non-SCC DFTB (tight binding) run on silicon(IV) oxide [I41/amd] finished: E − E(Pa-3) = -219.4 meV atom⁻¹
r2SCAN run on zinc dioxide [I41/amd] finished: E − E(Pa-3) = 631.8 meV atom⁻¹
rVV10 run on carbon dioxide phase III finished: E − E(Pa-3) = 7.75 meV atom⁻¹